Calculated properties

bare monoclinic ZrO2(-111), C atom (in C3H8N; bonded to 3 H and N) of the adsorbed product of the step Hf(NEtMe)4 → Hf(NEtMe)3* + NEtMe*, coverage 0.75 per nm²; r²SCAN ΔSCF on r²SCAN+rVV10 geometries (remark: not checked against measurements; the product may have lower forms); C 1s core-level shift relative to C bonded to 3 H and one N in gas-phase Hf(NEtMe)4: -0.68 eV; initial-state contribution to the C 1s core-level shift relative to C bonded to 3 H and N in gas-phase Hf(NEtMe)4: 0.47 eV; final-state component of ΔBE(C 1s) vs. C bound to 3 H and N in Hf(NEtMe)4(g): -1.15 eV
Ti-O bond breaking by aqueous H₂O₂ in the Ti(OH)₃-OSi(OH)₃ cluster model of Ti silicate without splitting the etchant's O-O bond, 3 further explicit waters, etchant at 1 mol/L, a path on which the metal first binds the new group; ωB97M-V/SMD//B3LYP-D4 (remark: this method missed its lab check; includes the metal's uptake of water; the metal may hold too few waters; forms with a further bridge, which can be much lower, were left out); reactant complex (RC) electronic energy relative to infinitely separated reactants: -63.8 kJ/mol; electronic energy ΔE of the first TS (formation of the titanium-oxygen bond) with the isolated reactants as zero: -27.1 kJ/mol; ΔE_elec (separated reactants → INT, bond intact, new metal-bound group other than H2O): -36.2 kJ/mol; electronic energy of the second saddle point (Ti-O breaking) relative to the separated-reactant asymptote: -29.5 kJ/mol; product complex (PC) electronic energy relative to infinitely separated reactants: -72.9 kJ/mol
β-Si₃N₄(0001) with 6.0 NH₂/nm² and 6.0 NH/nm², band of the symmetric N-H stretch of NH2 bonded to Hf (one mode per cell) at the reacting site after the step N-HfCl3* + NH3 → N-HfCl2(NH2)* + HCl (earlier: HfCl4 binds at N-H and loses Cl as HCl), 1.5 nm² cell; rev-vdW-DF2 (remark: the product may have lower forms); mean bond distance of the stretching bonds: 1.026 Å
amorphous HfO2 with 6.7 F per nm², reaction Hf(hfac)4* → Hf vacancy + Hf(hfac)4(g) at a top Hf atom (originally bonded to 5 F and 1 O), 1.19 nm² cell; r²SCAN+rVV10 (remark: not checked against measurements; a state may be metastable; crowded by its periodic images; one patch of a glass that a learned potential made; the surface is metastable, as it has a lower form); etch product desorption energy: 3.32 eV
GaAs (F-43m) at a substitutional Ge doping level of 8.1×10²⁰ cm⁻³ (As-site dopant fraction x = 3.7%), periodic array of neutral dopants, at the undoped r2SCAN lattice, no spin-orbit coupling; DFT (r2SCAN) (remark: not checked against measurements); L-valley energy relative to the conduction band minimum in the undoped host: 0.410 eV; Δ(EL − Ec) of the L conduction valley on doping: -0.015 eV
4H-carborundum, N interstitial, 4H polytype, neutral, 1 unpaired electron, averaged over directions; r²SCAN + T-matrix and Boltzmann transport (remark: this method missed its lab check; leaves out scattering by the defect's spin or reorientation); defect concentration for a 10% reduction in lattice thermal conductivity at 300 K: 7.3e+18 per cm³; defect concentration for a 50% reduction in lattice thermal conductivity at 300 K: 1.4e+20 per cm³
amorphous SiO₂ with 4.1×10¹⁴ OH/cm², bis(cyclopentadienyl)dimethylhafnium adsorbed on a full inhibitor layer of trimethoxy(propyl)silane (bound by Si(nPr)(OMe)3 + H* → SiC5H13O2* + CH4O; 2.8 per nm²), 1.45 nm² cell, gas at 10 Pa; transition-state theory on ωB97M-V//r²SCAN+rVV10 (remark: not checked against measurements; one patch of a glass that a learned potential made; the slab has a lower form; with estimated vibrations); log10(equilibrium coverage) of the molecularly adsorbed species at 250 °C, as a fraction of sites and with reactions neglected: -8.0
amorphous InGaZnO₄ with 6.9×10¹⁴ OH/cm², HfCl4 adsorbed on a full inhibitor layer of (dimethylamino)trimethylsilane (bound by SiMe3(NMe2) + H* → SiC3H9* + C2H7N; 3.4 per nm²), less one molecule per cell,, 1.16 nm² cell; r²SCAN+rVV10 (remark: it binds more strongly between the inhibitors; one patch of a glass that a learned potential made; the slab has a lower form); minimum interatomic distance between Hf of the adsorbed molecule and C of the inhibitor layer: 3.72 Å; vertical distance of the precursor's Hf above the undisturbed layer's highest heavy atom: 1.5 Å; net Bader charge of the adsorbed molecule: 0.00 e
Si–N scission of a water-solvated silicon nitride cluster (Si(NHSiH₃)₃-NH₂) by HF in combination with the H₃O⁺ cation, 3 further explicit waters, etchant at 1 mol/L, its parts already together, associative path; ωB97M-V/SMD//B3LYP-D4 (remark: this method missed its lab check; ωB97M-V's Si-N barriers are far below those from measured etch rates); effective activation Gibbs energy at 25 °C (maximum rise above the lowest preceding minimum, reactants included): 40.6 kJ/mol; log10 of the per-bond transition state theory rate in s⁻¹ at 25 °C with 1 M preformed etchant complex: 5.7
V₂B₃ (space group Cmcm); RPBE + Boltzmann transport (remark: the same calculation in r2SCAN missed its lab check); phonon-limited electron mean free path at 295 K along the a axis, calculated as ρλ divided by the phonon-limited resistivity: 7.91 nm; EMFP at 295 K, ∥ b (ρλ product / phonon-limited resistivity): 7.70 nm; EMFP at 295 K, ∥ c (ρλ product / phonon-limited resistivity): 7.58 nm; λe along a (current-weighted, T = 295 K): 8.75 nm; current-weighted electron MFP along b at 295 K: 8.45 nm; current-weighted electron mean free path along the c axis at 295 K: 8.48 nm
aqueous cleavage of the Si-O bond of Si(OSiH3)2(SiH3)-OSiH3 (a cluster model of silicon's native oxide) by OH⁻, 3 further explicit waters, etchant at 1 mol/L, associative path; r²SCAN-D4/SMD//B3LYP-D4 (remark: this method missed its lab check); effective activation Gibbs energy at 25 °C (maximum rise above the lowest preceding minimum, reactants included): 39.9 kJ/mol; log10 of the reaction rate per bond in 1/s from the Eyring equation at 25 °C with 1 M etchant: 5.8
otherwise H-covered Si(001)-2×1 with unrebonded SB steps, reaction Br* + H* → HBr(g) (recombinative desorption) at two neighbouring atoms of a step's edge (Si-Br and Ge-H), 4.73 nm² cell; r²SCAN+rVV10 (remark: a state with two lone dangling bonds may have a lower, spin-polarized form; its electronic state is in doubt); change in the reaction energy on including ZPE, with the products fully separated: -0.08 eV
polar orthorhombic (Pca21) HfO2 with Nd on 6.25% of the cation sites and compensating vacancies on 1.56% of the O sites, (001) film at +2% biaxial strain, one quasi-random Hf30Nd2O63 cell, single domain, axis 1 the long one and 3 along the polarization as counted from fluorite; DFT (r2SCAN) (remark: not checked against measurements); elastic constant C11: 166 GPa; elastic constant C22: 345 GPa; elastic constant C33: 339 GPa; elastic constant C23: 99 GPa; elastic constant C13: 41 GPa; elastic constant C12: 45 GPa
substitutional nitrogen impurity (N_O) in amorphous In-Ga-Zn-O of composition In:Ga:Zn = 1:1:4, at an O site originally bonded to Zn at 1.97 Å, Zn at 1.97 Å, In at 2.08 Å, In at 2.48 Å; hybrid DFT (HSE06) (remark: a learned potential made the glass; not checked against measurements, and a related check on crystals missed; a single hole may be bound too weakly; one site in one model); correlation energy U including structural relaxation: -0.32 eV
O at an interstitial site in amorphous In-Ga-Zn oxide (In:Ga:Zn = 1:1:2 at. ratio), at a site where it rests at charge 0 as a peroxide ion, with O bonded to Ga at 1.93 Å, In at 2.19 Å, and O bonded to In at 2.07 Å, Zn at 2.20 Å; hybrid DFT (HSE06) (remark: a learned potential made the glass; not checked against measurements, and a related check on crystals missed; the RPA puts such levels lower in energy; one site in one model); (0/2-) defect level below the bottom of the conduction band: 0.93 eV
splitting of surface-bound H₂O into adsorbed OH and one hydrogen adatom on the silicon-terminated (112) face of tetragonal MoSi₂ precovered with 14.5 oxygen atoms per square nanometer, 1.24 nm² cell; rev-vdW-DF2 (remark: this method missed its lab check on clean surfaces' barriers; the surface itself rearranges; the layer has a lower arrangement that the search missed; the barrier may be too high, as the path starts above the reactants' lowest state; the layer rearranges into a higher form than its reference, and a lower one may exist; may include a further rebuilding of the surface); activation energy (Ea) relative to the adsorbed reactant state: 1.54 eV
aqueous [Si(C9H6NO)(OH)3], trigonal bipyramidal, singlet, ligand bound by 1 phenolic O and 1 ring N; ligand, in any protonation state: 8-hydroxyquinolinate; ωB97M-V/SMD//B3LYP-D4 with no outer waters; ε_HOMO: -8.469 eV; energy of the lowest unoccupied molecular orbital (which may be diffuse): -0.131 eV; implicit solvation energy: -64.4 kJ/mol; μ: 6.18 D
substrate-free (100) film of beta-Ga₂O₃ (C2/m) made up of 3 cationic layers, indexed on a 12.2 × 3.0 × 5.8 Å cell, bare; r²SCAN+rVV10 (remark: not checked against measurements; the k-mesh can miss a band edge); IE (higher-E_vac face): 8.23 eV; surface ionization potential on the side where the vacuum level lies lower: 6.18 eV; depth of the conduction band minimum below the higher of the two surface vacuum levels: 6.37 eV; lower-vacuum-level-side electron affinity: 4.32 eV; calculated Eg (counting any surface states): 1.9 eV
Nb adatom on free-standing graphene with a 21.8° tilt grain boundary of pentagon-heptagon pairs; rev-vdW-DF2 on r²SCAN+rVV10 geometries (remark: the same calculation in r2SCAN+rVV10 missed its lab check); maximum binding energy over all sites, relative to the free atom (positive = bound): 2.55 eV; saddle-point energy for permeation relative to the free atom: 1.37 eV; ΔE at the most stable site, relative to an adatom on the defect-free sheet: -1.09 eV; relative energy of the pass-through transition state (zero: adatom on pristine sheet): 2.84 eV
pristine Ir(111), Ti atom (in Cl2Ti; bonded to 2 Cl, and to 4 Ir of the surface) of the adsorbed product of the step TiCl3* → TiCl2* + Cl* (earlier: TiCl4 dissociates at its bond to Cl), coverage 0.98 per nm²; r²SCAN ΔSCF on r²SCAN+rVV10 geometries (remark: its lab check passed, but had no case like this; its calibration, in a metal, may not carry over; the product may have lower forms; less sure for a transition metal in a compound); binding energy of the Ti 2p3/2 photoemission line (zero at the Fermi level, calibrated using one measured line): 454.76 eV
the reaction TaCp(CO)4(g) + 3 AlH3(N(CH3)3)(g) → Al3Ta(s) + CpH(g) + 3 N(CH3)3(g) + 4 CO(g) + 4 H2(g); rev-vdW-DF2 (remark: this method missed its lab check, putting depositions too far uphill); ZPE-uncorrected reaction energy (electronic energies only): 2.83 eV; Gibbs reaction energy at 200 °C, all gases at 1 bar each: -2.46 eV; Gibbs reaction energy at 300 °C, all gases at 1 bar each: -3.49 eV; Gibbs reaction energy at 400 °C, all gases at 1 bar each: -4.51 eV
Ge-doped polar orthorhombic ZrO₂ (Pca2₁) with Ge on 6.25% of cation sites, (111) film at +1% biaxial strain, one quasi-random Zr30Ge2O64 cell, uniform polarization reversal with the polar and spacer layers swapping roles; DFT (LDA) (remark: not checked against measurements); energy barrier for polarization reversal: 14.0 meV per formula unit; total energy change on polarization reversal with the dopant configuration frozen: 0.0 meV per formula unit; half of the polarisation reversal 2P_s along the c-axis: 45.1 μC/cm2
gas-phase reaction AlH2(N(CH3)2) → AlH2 + N(CH3)2; CCSD(T)//PBE0-D3(BJ) (remark: not checked against measurements); heat of reaction, ΔH, at 298 K: 403.7 kJ/mol
gas-phase reaction GaCl2(OH) → GaCl2 + OH; a collision-limit estimate on ωB97M-V//PBE0-D3(BJ) (remark: not checked against measurements); log10 of the upper-bound first-order rate constant (s⁻¹) in the high-pressure limit at 200 °C: -27.4; log10 of the upper-bound first-order rate constant (s⁻¹) in the high-pressure limit at 300 °C: -19.5; log10 of the upper-bound first-order rate constant (s⁻¹) in the high-pressure limit at 400 °C: -14.0